Simulation summary

Formula & Space group & Theory & Enthalpy of formation [eV atom⁻¹] \\
\hline
La7GaO12 & P1 & DFT-r2SCAN & -3.40 \\
CrFeCoSi & F-43m & vdW-DF-cx & -0.32 \\